Computed values

The initial uptake of MoCl5 after the inhibitor butanal (100 Pa; a full layer wherever it stays) on bare C54-TiSi2(001) surface relative to amorphous SiO2 (OH density 4.1 nm⁻²) (10 Pa precursor partial pressure) was studied in transition-state theory on r2SCAN+rVV10 (no better than guessing on published processes) (remark: this method missed its lab check on sticking probabilities; first steps on ideal surfaces, not a film's selectivity; one patch of a glass that a learned potential made; the slab has a lower form; this approach missed its lab check on selectivity), where its log10 of the uptake rate ratio, TiSi2(001) versus SiO2, 250 °C equals 1.0.